crystal  symmetry  system  theory  remark  result
N2H4 on CH2CHCHCH2/Mo(110) at a precoverage of 1.8 CH2CHCHCH2/nm²  -  1.12 nm² surface supercell  optB88-vdW//rev-vdW-DF2  the same calculation in rev-vdW-DF2 missed its lab check on clean surfaces; the layer has a lower arrangement that the search missed  energy of adsorption (negative = exothermic) -1.38 eV; weakening of adsorption relative to the clean surface (positive if weaker) 0.33 eV
hexagonal La2O3  P-3m1  Ge on La's site next to interstitial O, in its lowest form at each charge  HSE06  the supercell may bias an open shell's anisotropy; not checked against measurements  strain derivative of the defect formation energy, dE_f/dε, for biaxial tension in the (001) plane, q = +2, E_F at the VBM 148 meV/%; lowest slope of formation energy vs. tensile strain among defect orientations, uniaxial stress along [100], charge +2, Fermi level at the valence band maximum -42 meV/%; max. dE_f/dε over orientations (uniaxial stress ∥ [100], tensile ε > 0, q = +2, E_F = E_VBM) 67 meV/%